Calculated properties

According to rVV10, an isolated sheet of CrS2 [R3m, no. 160] (number of layers: 4) has a directionally averaged hole effective mass (harmonic mean) of 1.621 mₑ.

At the WC level, AlB2PAs2 [Imm2] shows a directionally averaged hole effective mass (harmonic mean) of 0.255 mₑ.

According to rev-vdW-DF2, SnZnSCl2 [Cmcm, no. 63] has a directionally averaged hole effective mass (harmonic mean) of 1.433 mₑ.

At the PBEsol level, Zn2CaRb2Se4 [C2/m, no. 12] (remark: doubtful) shows a directionally averaged hole effective mass (harmonic mean) of 0.755 mₑ.

At the GLLB-SC level, SnHgS2 [P-3m1] shows a directionally averaged hole effective mass (harmonic mean) of 0.599 mₑ.

At the HSE06 level, SrSiAs2O8 [C2/m, no. 12] (remark: doubtful) shows a directionally averaged hole effective mass (harmonic mean) of 1.907 mₑ.

According to rVV10, an isolated sheet of As2Se3 [P-3m1, no. 164] (number of layers: 3) has a directionally averaged hole effective mass (harmonic mean) of 0.446 mₑ.

According to TM, HfMg2GeO6 [R3, no. 146] (remark: doubtful: the cell isn't fully relaxed) has a directionally averaged hole effective mass (harmonic mean) of 1.677 mₑ and a mixing energy relative to MgGeO3 and MgHfO3 in the R-3 structure of 30.04 meV per atom.